DFT results

According to LDA, Ga2AlPAs2 in I-4m2 has a transverse speed of sound in a polycrystal of 3.204 km/s and an elastic Debye temperature of 381.0 K.

According to PET-OMAD-S (machine-learned potential), BaSr2SnO in P4/mmm has a transverse speed of sound in a polycrystal of 2.446 km/s and an elastic Debye temperature of 264.1 K.

At the PBEsol level, TaMoRhPt in #47 shows a transverse speed of sound in a polycrystal of 3.069 km/s and an elastic Debye temperature of 412.1 K.

At the PBEsol level, Mg4SnGeO8 in #216 shows a transverse speed of sound in a polycrystal of 4.142 km/s and an elastic Debye temperature of 623.7 K.

At the PBEsol level, NaAgYInI6 in #146 shows a transverse speed of sound in a polycrystal of 1.005 km/s and an elastic Debye temperature of 100.5 K.

At the PBEsol level, PdPtAgS3 in #12 shows a transverse speed of sound in a polycrystal of 1.690 km/s and an elastic Debye temperature of 216.8 K.

At the MACE-MPA-0 (machine-learned potential) level, BaIn2Te3Se in #5 shows a transverse speed of sound in a polycrystal of 1.418 km/s and an elastic Debye temperature of 139.7 K.

At the HSE06 level, Cs3RbTlBr5 in P1 shows a transverse speed of sound in a polycrystal of 1.182 km/s and an elastic Debye temperature of 109.4 K.

According to HSE06, Ru4Ni3PdP4 in #215 has a transverse speed of sound in a polycrystal of 3.435 km/s and an elastic Debye temperature of 487.8 K.

At the SG4 level, Cd3Hg3Se2Te4 in C222 shows a transverse speed of sound in a polycrystal of 1.398 km/s and an elastic Debye temperature of 147.0 K.

According to SevenNet-0 (machine-learned potential), Ag2Pd2Ni in #10 has a transverse speed of sound in a polycrystal of 1.770 km/s and an elastic Debye temperature of 238.5 K.

According to PBEsol, Hf2SnTiO8 in Cmm2 has a transverse speed of sound in a polycrystal of 3.636 km/s and an elastic Debye temperature of 529.9 K.

According to PBEsol, Mg3Hf2TiIr3Ga3 in #44 has a transverse speed of sound in a polycrystal of 2.236 km/s and an elastic Debye temperature of 299.2 K.

At the optPBE-vdW level, GaAl2B2N5 in #44 shows a transverse speed of sound in a polycrystal of 6.231 km/s and an elastic Debye temperature of 993.0 K.

According to PBEsol, Fe2Co3Si in P-3m1 has a transverse speed of sound in a polycrystal of 3.368 km/s and an elastic Debye temperature of 508.4 K.

At the PBEsol level, Cu4SnGeS6 in #8 shows a transverse speed of sound in a polycrystal of 2.593 km/s and an elastic Debye temperature of 325.9 K.